PBEsol run on Be8HfNb3 in Fmmm finished: enthalpy of formation = -0.2 eV/atom
PBEsol run on Ag2Cu7 in P-31m, with the lattice vectors of Ni2Cu7 finished: C33 = 458.2 GPa, C44 = 71.43 GPa, Poisson's ratio (Hill) = 0.363, longitudinal wave speed c_L in a polycrystal = 6.058 km/s, shear sound speed (polycrystalline) = 2.807 km/s, Θ_D (elastic) = 422.6 K
LDA run on ZrZnPbAl in Pmmm finished: bulk modulus = 98 GPa
vdW-DF2 run on Zr2MnIn in P4/mmm finished: wavenumber of the lowest-lying optical phonon at the Brillouin zone centre (negative if imaginary) = 77.57 1/cm
LAK run on C15 TaCo2 finished: calculated energy gap = 0.0 eV
HSE06 run on Al4NbC5 in I4/m finished: atomic volume = 10 Å3/atom
PBEsol run on ErPdAs in F-43m finished: density of states within about 0.2 eV of the Fermi energy = 2.728 states/eV per atom, average band velocity magnitude at E_F = 0.634 10⁵ m/s, spin polarisation near the Fermi level = -91.99 %, maximum site-projected spin moment = 2.637 Bohr magnetons
rVV10 run on FeCl4 in I-42m finished: atomic volume = 25 Å3/atom
HSE06 run on Y3As2Bi in P-3m1, ordering with P-3m1 symmetry, 17% of pairs unlike (remark: doubtful: it includes the strain energy of another functional's geometry) finished: enthalpy of formation = -1.6 eV/atom
PBEsol run on FeCoCd in P3m1 finished: enthalpy of formation = 0.4 eV/atom
PBEsol run on LiTiCoSn in F-43m, with the lattice vectors of LiTiRhSn finished: magnetization M = 0.0 Bohr magnetons per atom
r2SCAN run on Lu5BiSe4 in Immm finished: ρ = 9.849 g/cm³, average nearest-neighbor distance = 2.818 angstrom, unit cell dimension a = 4.082 angstrom, unit-cell edge length b = 5.753 angstrom, lattice constant c = 20.10 angstrom, mean bond length between the Lu site and its 6 nearest neighbours = 2.870 angstrom
r2SCAN run on La2Bi4O8BrCl in I4/mmm finished: hole effective mass (harmonic mean over directions) = 0.953 mₑ
HSE12 run on ilmenite-type ZnSiO3 in R-3, +1% biaxial strain in the (10-10) plane finished: calculated energy gap = 6.2 eV
MACE-MPA-0 (machine-learned potential) run on CaPb3 in Pm-3m finished: longitudinal wave speed c_L in a polycrystal = 2.476 km/s, shear sound speed (polycrystalline) = 1.283 km/s, Θ_D (elastic) = 137.1 K
PBEsol+D3(BJ) run on C5H6N2O4 in P-1, at 3 GPa (remark: doubtful) finished: hole effective mass (harmonic mean over directions) = 9.144 mₑ
PBEsol run on VW4C3 in I4/mcm finished: atomic volume = 11 Å3/atom
HSE06 run on chalcopyrite CdGeP2 in I-42d finished: calculated min. direct gap = 1.723 eV [measured: band gap = 1.8 eV]
r2SCAN run on ordered Co2Si0.5Ge0.5 in Pmc21 (remark: doubtful) finished: bulk modulus = 216 GPa
PET-OMat-S (machine-learned potential) run on Sc4PSeS2 in P2/m finished: bulk modulus = 91 GPa
vdW-DF-cx run on La2Au6In in Fm-3m (remark: doubtful) finished: density of states within about 0.2 eV of the Fermi energy = 0.550 states/eV per atom
r2SCAN run on Ta2W3Ga in Cmmm, with the lattice vectors of Ta2W3Sn finished: average nearest-neighbor distance = 2.794 angstrom, mean bond length between the Ga site and its 14 nearest neighbours = 2.992 angstrom
r2SCAN run on AgIn2AsSe2 in I-4m2 finished: C44 = 21.39 GPa, Poisson's ratio (Hill) = 0.353, longitudinal wave speed c_L in a polycrystal = 3.699 km/s, shear sound speed (polycrystalline) = 1.763 km/s, Θ_D (elastic) = 193.9 K
DD-r2SCANH run on ZrO2 in Pbcn finished: calculated energy gap = 6.6 eV [measured: ZrO2 (phase not stated): band gap = 5.8 eV]